Calculated properties

Q: What does r²SCAN+rVV10//rev-vdW-DF2 give for the surface reaction Rh(CH2CHCH2)(CO)2_ads → Rh(CO)2_ads + CH2CHCH2_ads at the Al/Rh-terminated (110) surface of RhAl (remark: this method puts whole depositions too far uphill)?
A: The ΔrE for separately adsorbed species is -0.29 eV.

Task: estimate the rev-vdW-DF2 result for the reaction iPr-dad* → CH3CH(CH3)NCHCHNC(CH3)CH3* + H* on Al/Co-terminated CoAl(110) (iPr-dad: 1,4-diisopropyl-1,4-diazabutadiene) (remark: not checked against measurements).
Answer: ΔrE for separately adsorbed species -0.17 eV

Q: What does r²SCAN+rVV10//rev-vdW-DF2 give for the reaction Ti(N(CH3)2)2Cl* + Al(CH3)2Cl2* → Ti(N(CH3)2)2(CH3)Cl* + Al(CH3)Cl2* on Al-terminated Al3Ti(110) (remark: this method puts whole depositions too far uphill)?
A: The ΔrE for separately adsorbed species is -0.36 eV.

Task: estimate the r²SCAN+rVV10 result for the reaction N-H* + N-SiH2(NHtBu)* → (N)2SiH2* + tBuNH2 (later ligand exchange; following N-H* + SiH2(NHtBu)2 → N-SiH2(NHtBu)* + tBuNH2; the grafted Si is bonded to one NH of the surface) on β-Si3N4(0001) with 6.0 NH2 and 6.0 NH per nm² (1.50 nm² cell) (remark: not checked against measurements).
Answer: ΔE to the non-interacting products (reaction energy) 0.66 eV, surface reaction energy excluding product desorption 0.35 eV and energy needed to release the adsorbed product into the gas phase 0.30 eV

Q: What does PBE0-D3(BJ) on r²SCAN+rVV10 geometries give for the reaction Si-O + H2O → Si-OH + H-O of one molecule with one Si-O bond in a-SiO_x with x = 1.75 (simulation cell: Si40O70) (lowest obtained in a survey of bonds of the same type) (remark: the same calculation in r2SCAN+rVV10 missed its lab check on reaction energies; the glass is a bond-switching model)?
A: The product-state energy with the free molecule plus empty glass as the zero of energy (negative = more stable) is -0.62 eV.

Task: estimate the rev-vdW-DF2//r²SCAN+rVV10 result for the reaction [C2H5O]* + Ru(dmbd)(CO)3 → [C2H5O]Ru(dmbd)(CO)2* + CO (Ru(dmbd)(CO)3 = tricarbonyl(2,3-dimethylbutadiene)ruthenium) at a full inhibitor layer of ethanol (bound by EtOH → C2H5O* + ½ H2; 5.7 per nm²), less one molecule per cell, on clean (0001) surface of ruthenium (in-plane cell area 1.57 nm²) (remark: not checked against measurements).
Answer: reaction energy with the products still adsorbed, referenced to the separated reactants -0.93 eV and overall energy change of reaction from isolated reactants to isolated products 0.22 eV

Task: estimate the r²SCAN+rVV10//rev-vdW-DF2 result for RhF6* + H* → RhF5* + HF* on Si-terminated RhSi(011) (MnP-type, b < a < c) (remark: this method puts whole depositions too far uphill).
Answer: ΔrE for separately adsorbed species -1.24 eV

Task: estimate the rev-vdW-DF2//r²SCAN+rVV10 result for the reaction O-H* + HfCp(OMe)3 → O-Hf(C5H5)(OMe)2* + MeOH (HfCp(OMe)3 = (cyclopentadienyl)trimethoxohafnium) on amorphous WO3 with an OH density of 4.1 nm⁻², as a model of native W oxide (in-plane cell area 1.46 nm²) (remark: not checked against measurements; one patch of a glass that a learned potential made).
Answer: reaction energy with the products still adsorbed, referenced to the separated reactants -1.58 eV, overall energy change of reaction from isolated reactants to isolated products -1.56 eV and energy cost of desorbing the volatile by-product 0.02 eV

Task: estimate the optB88-vdW//rev-vdW-DF2 result for the reaction CHOH* → HCO* + H* on Co(0001) (remark: not checked against measurements).
Answer: ΔrE for separately adsorbed species -0.56 eV

Task: estimate the optB88-vdW//rev-vdW-DF2 result for Ta(NH)I(ads) → TaNI(ads) + H(ads) on ε-TaN(10-11) (N termination) (remark: this method puts whole depositions too far uphill).
Answer: ΔrE for separately adsorbed species -0.65 eV

Q: What does r²SCAN+rVV10 give for the reaction aniline → C6H6N* + H* (by C-H scission) on bare RuO2(110) slab (in-plane cell area 1.18 nm²) (remark: not checked against measurements; r2SCAN+rVV10's magnetism here may be an artefact)?
A: The reaction energy with the products still adsorbed, referenced to the separated reactants is -2.49 eV.

Q: What does RPBE//rev-vdW-DF2 give for the formation of surface-bound CH2CCHCHCHCHCC from adsorbed cyclo[CCCH2CCHCHCHCH] on the Si termination of PtSi(011) (lattice constants b < a < c) (remark: not checked against measurements)?
A: The ΔrE for separately adsorbed species is -0.84 eV.

Q: What does optB88-vdW//rev-vdW-DF2 give for the reaction Al(C2H5)F2* → AlF2* + C2H5* on Al-terminated γ-TiAl(110) (remark: this method puts whole depositions too far uphill)?
A: The ΔrE for separately adsorbed species is 0.56 eV.

Task: estimate the optB88-vdW//rev-vdW-DF2 result for the reaction Ni(Me-amd)2* → Ni(Me-amd)* + Me-amd* on Si-terminated NiSi2(111) (Me-amd: N,N'-dimethylacetamidinate) (remark: this method puts whole depositions too far uphill).
Answer: ΔrE for separately adsorbed species -0.98 eV

Task: estimate the rev-vdW-DF2//r²SCAN+rVV10 result for the reaction O-H* + (O)2Hf(NEtMe)2* → (O)3Hf(NEtMe)* + HNEtMe (later ligand exchange; following O-H* + Hf(NEtMe)4 → O-Hf(NEtMe)3* + HNEtMe and then O-H* + O-Hf(NEtMe)3* → (O)2Hf(NEtMe)2* + HNEtMe; the grafted Hf is bonded to two O and one OH of the surface) on hydroxyl-terminated α-Al2O3(0001), 15.3 bridging OH per nm² (in-plane supercell area 1.37 nm²) (remark: not checked against measurements).
Answer: ΔE to the non-interacting products (reaction energy) 0.03 eV, surface reaction energy excluding product desorption -0.88 eV and energy needed to release the adsorbed product into the gas phase 0.92 eV

Task: estimate the r²SCAN+rVV10 result for the etch step *AlCl + *Cl → AlCl2(g) (the Al is an adatom, and takes Cl from the terrace) on NiAl(110) with a terrace Cl coverage of 4.3 nm⁻² (0.92 nm² slab cell) (remark: not checked against measurements).
Answer: reaction energy excluding product desorption -0.37 eV